compound & space group & method & volume per atom [A^3/atom] \\
\hline
LiNbOsPb & F-43m & rev-vdW-DF2 & 17 \\